crystal; symmetry; case; method; remark; γ_surf [J m⁻²]; experiment
bcc Ta (001); -; t_film = 4.9 Å; WC; doubtful: it includes the strain energy of another functional's geometry; 2.69; Ta (Im-3m): mean surface energy 2.5 J/m² (solid-vapor, at the melting point)
Y-Ni-Zn-Sn compound YNi4ZnSn2; R-3m, No. 166; (11-20) surface plane, t_film = 8.4 Å; HISS; doubtful: it includes the strain energy of another functional's geometry; 1.43; -
NaAlI4; I-4; (100) surface, 7.1 Å film; LDA; doubtful: it includes the strain energy of another functional's geometry; 0.04; -
strontium titanium oxide (Sr3Ti2O6); I4/mmm, No. 139; (101) surface plane, t_film = 11.5 Å; PBEsol; -; 0.97; -
ordered Ga0.2Al0.8As (100); I-4m2, No. 119; t_film = 4.0 Å; PET-OMAD-S (machine-learned potential); -; 0.65; -
Ba2Si3O8; P21/c; (100) surface, 12.4 Å film; HSE06; -; 0.62; -
nickel germanide (Ni3Ge); I4/mmm, No. 139; (100) surface plane, t_film = 9.0 Å; HISS; doubtful: it includes the strain energy of another functional's geometry; 2.03; -
potassium chromium sulfide (KCrS2); P-3m1, No. 164; (11-20) surface plane, t_film = 7.2 Å; mBEEF; doubtful: it includes the strain energy of another functional's geometry; 0.54; -
Na2AgAsS4 (100); I-4, No. 82; t_film = 7.0 Å; PBEsol; -; 0.20; -
Cd2SeTe; I-42d; (110) surface, 8.9 Å film; Stillinger-Weber (force field); -; 0.67; -
IrPdSi2; P21/m; (010) surface, 5.3 Å film; HSE06; doubtful: it includes the strain energy of another functional's geometry; 1.94; -
Ba-Mg-Ag-Ga compound BaMg2Ag2Ga2; R-3m, No. 166; (10-11) surface plane, t_film = 11.6 Å; PBEsol; -; 1.03; -
Mg-Sn compound MgSn5; P-62m, No. 189; (10-10) surface plane, t_film = 19.7 Å; PBEsol; -; 0.44; -
WMo2AlN4; P3m1; (11-20) surface, 7.4 Å film; r2SCAN; -; 1.37; -
ordered CaCuAs0.5Sb0.5 (11-20); P-6m2, No. 187; t_film = 4.3 Å; r2SCAN; -; 0.92; -
W-Ru-Cu-Al compound WRuCu2Al6; Amm2, No. 38; (010) surface plane, t_film = 8.5 Å; PET-OMAD-S (machine-learned potential); -; 1.50; -
Ti-Ta-W compound TiTa2W8; C2/m, No. 12; (100) surface plane, t_film = 15.6 Å; MACE-MPA-0 (machine-learned potential); -; 3.38; -
V-Rh-Ni-Zn compound VRhNiZn; P4mm, No. 99; (110) surface plane, t_film = 7.7 Å; HSE06; doubtful: it includes the strain energy of another functional's geometry; 1.95; -
Ce-Ga compound CeGa2; P6/mmm, No. 191; (11-20) surface plane, t_film = 6.3 Å; PBEsol; -; 1.43; -
vanadium ruthenium germanide (V2Ru3Ge2); R3m, No. 160; (11-20) surface plane, t_film = 4.1 Å; r2SCAN+SOC; doubtful: it includes the strain energy of another functional's geometry; 2.12; -
Fe6Co5Ni; P-3m1; (10-10) surface, 10.3 Å film; HSE06; doubtful: it includes the strain energy of another functional's geometry; 2.70; -
ordered ZrIn0.5Al0.5 (110); P4/mmm, No. 123; t_film = 4.3 Å; HISS; doubtful: it includes the strain energy of another functional's geometry; 1.60; -
Nb2Ru; P-3m1; (11-20) surface, 9.0 Å film; vdW-DF2; doubtful: it includes the strain energy of another functional's geometry; 2.00; -
NbMo2Pt; Ama2; (110) surface, 4.1 Å film; PBEsol; -; 2.84; -